We ran r2SCAN on neutral antisite Al on the B sublattice (Al_B) in ScAl₂B₆ (P6/mmm) (cell size N_atoms = 54) and found that its average DOS within approximately ±0.4 eV of the Fermi level is 0.155 states/eV per atom.

We ran r2SCAN+SOC on Zr4InC2S (P-6m2) and found that its average DOS within approximately ±0.4 eV of the Fermi level is 0.251 states/eV per atom.

We ran r2SCAN on TaFe₄Zn (F-43m) and found that its average DOS within approximately ±0.4 eV of the Fermi level is 0.636 states/eV per atom, its spin polarisation of the electronic states near the Fermi level is -8.89 % and its maximum local spin moment is 2.219 μ_B.

When WRu₂Ni₂ (Fmm2) is calculated with optB88-vdW, the average DOS within approximately ±0.4 eV of the Fermi level is 1.291 states/eV per atom.

We ran rev-vdW-DF2 on a neutral Hf vacancy (12-fold site) in Hf6GaBi2 (P-62m) (27-atom cell) and found that its average DOS within approximately ±0.4 eV of the Fermi level is 0.623 states/eV per atom.

When MgAl11N8As4 (P3m1) (far pair) is calculated with PBEsol+D3(BJ), the average DOS within approximately ±0.4 eV of the Fermi level is 0.083 states/eV per atom.

We ran SOGGA on a Hg substitutional on Au (Hg_Au) in Au₂Cu₁₃ (P-1) (on 1 of 4 sublattice sites) and found that its average DOS within approximately ±0.4 eV of the Fermi level is 0.302 states/eV per atom.

We ran r2SCAN+rVV10 on Ti₃Co₄Al (P4/mmm) and found that its average DOS within approximately ±0.4 eV of the Fermi level is 0.400 states/eV per atom, its spin polarisation of the electronic states near the Fermi level is 81.87 % and its maximum local spin moment is 1.182 μ_B.

When a neutral vacant Te site (Va_Te) in Pd₄Ag₃Te (I4/mmm) (cell size N_atoms = 32) is calculated with BEEF-vdW, the average DOS within approximately ±0.4 eV of the Fermi level is 0.374 states/eV per atom.

When a Nb substitutional on Ti (Nb_Ti) in TiMnGa₄ (P4/mmm) (on 1 of 4 sublattice sites) is calculated with r2SCAN, the average DOS within approximately ±0.4 eV of the Fermi level is 0.258 states/eV per atom.

When MnFe₂Ni₃ (P4/mmm) is calculated with PBEsol, the average DOS within approximately ±0.4 eV of the Fermi level is 1.055 states/eV per atom, the spin polarisation of the electronic states near the Fermi level is 7.56 % and the maximum local spin moment is 2.516 μ_B.

We ran r2SCAN on La₄PdRh₃ (Cm) and found that its average DOS within approximately ±0.4 eV of the Fermi level is 0.459 states/eV per atom, its Hill shear modulus is 18.68 GPa, its E_VRH is 51.92 GPa, its ΔE_mix vs. Cmcm LaRh and Cmcm LaPd is -16.25 meV per atom, its polycrystalline Poisson's ratio ν (Hill average) is 0.390 and its longitudinal acoustic velocity (polycrystalline average) is 3.514 km s⁻¹.

We ran r2SCAN+SOC on a neutral Nb vacancy in TaNbSn (I4mm) (27-atom cell) and found that its average DOS within approximately ±0.4 eV of the Fermi level is 0.508 states/eV per atom.

We ran N12 on Sc₃CoAu₂ (P4/mmm) and found that its average DOS within approximately ±0.4 eV of the Fermi level is 0.826 states/eV per atom, its spin polarisation of the electronic states near the Fermi level is 1.66 % and its maximum local spin moment is 0.592 μ_B.

We ran SOGGA on a neutral H interstitial defect (Hᵢ) in HfZn₈ (I4/mmm) (cell size N_atoms = 27) and found that its average DOS within approximately ±0.4 eV of the Fermi level is 0.335 states/eV per atom.

We ran HSE06 on a Ca substitutional on Ba (Ca_Ba) (site 2 of 2) in Ba₃ScNb₂O₉ (P-3m1) (on 1 of 6 sublattice sites) and found that its average DOS within approximately ±0.4 eV of the Fermi level is 0.198 states/eV per atom.

We ran optPBE-vdW on Co₆Ge₂Si (P-62m) and found that its average DOS within approximately ±0.4 eV of the Fermi level is 1.307 states/eV per atom, its spin polarisation of the electronic states near the Fermi level is -56.99 % and its maximum local spin moment is 0.995 μ_B.

We ran r2SCAN+SOC on Ga substituting for Cu (site 2 of 3) in eta2-AlCu (C2/m) (6.67% Ga) and found that its average DOS within approximately ±0.4 eV of the Fermi level is 0.212 states/eV per atom.

We ran r2SCAN on Ti substituting for V (next to 8 Pd and 4 V) in V3Pd5 (Cmmm) (1 in 12) and found that its average DOS within approximately ±0.4 eV of the Fermi level is 1.078 states/eV per atom.

When ScRuSi (P-62m) is calculated with r2SCAN, the average DOS within approximately ±0.4 eV of the Fermi level is 0.270 states/eV per atom.

We ran r2SCAN+SOC on MgPt₃Ga₃ (R-3) and found that its average DOS within approximately ±0.4 eV of the Fermi level is 0.244 states/eV per atom.

When La₈Si₅As (I-4) is calculated with WC, the average DOS within approximately ±0.4 eV of the Fermi level is 0.690 states/eV per atom.

When Zr₃GeN₂ (P6₃/mmc) is calculated with PBEsol, the average DOS within approximately ±0.4 eV of the Fermi level is 0.340 states/eV per atom.

When infinite-layer SrCuO₂ is calculated with PBEsol, the average DOS within approximately ±0.4 eV of the Fermi level is 0.212 states/eV per atom.

We ran PBEsol on a Cl substitutional on Te (Cl_Te) in Cu₂ZnAlTe₄ (I-42m) (on 1 of 16 sublattice sites) and found that its average DOS within approximately ±0.4 eV of the Fermi level is 0.376 states/eV per atom.

We ran HSE06 on Ag₇Cu (Fm-3m) and found that its average DOS within approximately ±0.4 eV of the Fermi level is 0.226 states/eV per atom.

We ran PBEsol on a neutral O interstitial defect (Oᵢ) in Sr₂PbGe₂ (Cmmm) (cell size N_atoms = 30) and found that its average DOS within approximately ±0.4 eV of the Fermi level is 0.392 states/eV per atom.

We ran PBEsol on a neutral Pd-on-Al antisite in Pt2PdAl (P4/mbm) (32-atom cell) and found that its average DOS within approximately ±0.4 eV of the Fermi level is 0.779 states/eV per atom.

We ran r2SCAN-L on VWO₄ (I4₁md) and found that its average DOS within approximately ±0.4 eV of the Fermi level is 0.379 states/eV per atom.

When La₂Sc₂In₂O (I4/mmm) is calculated with r2SCAN (remark: doubtful: the average over energy may be far from the value at the Fermi level itself, and can even change the other way), the average DOS within approximately ±0.4 eV of the Fermi level is 0.560 states/eV per atom.

When Au₇CdInGa₂ (C2) is calculated with r2SCAN (remark: doubtful: it relaxed to a cell whose proportions differ from the given one's by over 8%), the average DOS within approximately ±0.4 eV of the Fermi level is 0.308 states/eV per atom, the highest zone-center phonon frequency of the computed cell is 182.1 cm^-1 and the ΔE_mix vs. C2/m Au₇In₂Ga₂ and C2/m Au₇Cd₂Ga₂ is 5.560 meV per atom.

We ran LDA on a Fe substitutional on Co (Fe_Co) (next to 4 Co and 8 Pt) in Co₅Pt₃Pd₂ (P4/mmm) (x_Fe = 20%) and found that its average DOS within approximately ±0.4 eV of the Fermi level is 1.168 states/eV per atom, its spin polarisation of the electronic states near the Fermi level is -59.80 %, its total spin moment ms of the cell is 12.01 μ_B and its maximum local spin moment is 2.791 μ_B.